DFT results

AgPd$_4$ (Immm), (001) surface, film 20.8 angstroms in thickness | EAM (force field) | surface energy σ: 1.90 J/m²